{"compound": "BiAsO4", "space_group": "I41/a", "method": "DFT (r2SCAN)", "surface energy of the lowest termination of (001) [J/m²]": 0.61}
{"compound": "Fe3Co7", "space_group": "C2/m", "system": "(010) surface", "method": "DFT (r2SCAN)", "remark": "on (010), next to Co and Fe", "barrier to splitting adsorbed H2 in r2SCAN [eV]": 0.13, "energy of H2's fragments side by side in r2SCAN [eV]": -1.14, "transition-state energy for splitting H2 in r2SCAN [eV]": -0.03}
{"compound": "Ti2MoZn intermetallic", "space_group": "P4/mmm, tetragonal", "system": "(001) face", "method": "DFT (r2SCAN)", "surface energy [J/m²]": 1.77}
{"compound": "PdAu4 intermetallic", "space_group": "R-3m, rhombohedral", "method": "DFT (r2SCAN)", "volume [Å³ per atom]": 17.0}
{"compound": "yttrium copper phosphide (YCu2P2)", "space_group": "P-3m1, trigonal", "system": "(10-13) face", "method": "DFT (r2SCAN)", "work function [eV]": 4.85}
{"compound": "RbSrBO3", "space_group": "P63/mmc, hexagonal", "method": "DFT (r2SCAN)", "bulk modulus [GPa]": 76}
{"compound": "As2Te2Se", "space_group": "R-3m, rhombohedral", "method": "HSE06+D3", "energy of the cheapest swap of two unlike atoms [eV]": 0.64}
{"compound": "quadruple perovskite YCu3V4O12", "system": "(321) face", "method": "DFT (r2SCAN)", "surface energy [J/m²]": 1.21}